tetragonal FeCo<sub>2</sub>Ni [P4/mmm, No. 123], with the lattice vectors of WCo<sub>2</sub>Ni
functional: PBEsol
density of states within about 0.2 eV of the Fermi level: 0.988 states/eV per atom
mean Fermi velocity: 3.154 10⁵ m/s
spin polarisation near the Fermi level: -65.15 %
shear modulus (Hill average): 78.31 GPa
Young's modulus (Hill average): 202.4 GPa
elastic constant C11: 225.8 GPa